crystal  space group  case  method  remark  γ_surf [J m-2]
KHg4Ga5Se6S6(1-10) surface  P1, #1  -  r2SCAN  -  0.3
Tm3B5O12(001) surface  Pmna, #53  -  r2SCAN  -  1.3
Al5Sb3Te3(021) surface  I2_12_12_1, #24  -  r2SCAN+rVV10  -  0.7
MnVW4Se12(001) surface  P1, #1  -  r2SCAN+rVV10  -  0.2
Cu2Sc2O5(101) surface  Pna2_1, #33  -  r2SCAN+U  may be polar  1.4
AgAu2Sc2InO6(13-2) surface  C2/m, #12  -  r2SCAN  -  0.8
La3Y2Al3O12(100) surface  Ia-3d, #230  -  r2SCAN  may be polar  1.6
Na3Li2NbO4(O2)  C2/c, #15  (110) surface plane  r2SCAN  -  0.6
NiNb2O6  Pbcn  (211) surface  r2SCAN+U  -  1.1
Ni3Mn3V4O16(21-31) surface  R32, #155  -  r2SCAN+U  -  1.0
NaFe(CO3)(SeO3)  R3, #146  (01-12) surface plane  r2SCAN+U+rVV10  -  0.5
TiGe3O8(20-1) surface  C2/m, #12  -  r2SCAN  -  0.8
MgZn2Cl6(0001) surface  P-31m, #162  -  r2SCAN+rVV10  -  0.1
YNi3Zn9(011) surface  C2/m, #12  no spin  r2SCAN  -  1.4
Li5MgSbSe2  Imm2  (031) surface  r2SCAN+rVV10  -  0.4
TiCuSi(112) surface  Pnma, #62  -  r2SCAN  -  2.0
Na12Nb4O15(O2)  P1, #1  (100) surface plane  r2SCAN  -  0.7
CsNi4Ge3(001) surface  P4/mmm, #123  no spin  r2SCAN+rVV10  -  0.4
Tb2Ni2Zn  Immm  (001) surface, no spin  r2SCAN  -  1.3
KIrS2(10-10) surface  P-3m1, #164  -  r2SCAN  -  0.6
Rb4NaTiWO3F9  Pm  (10-1) surface  r2SCAN  -  0.2
Sc17Ti4Ta4C21(012) surface  P-1, #2  -  r2SCAN  -  2.1
Ni2Pt3(211) surface  P4/m, #83  -  r2SCAN  -  1.7
WNiB(11-2) surface  C2/m, #12  no spin  r2SCAN  -  3.0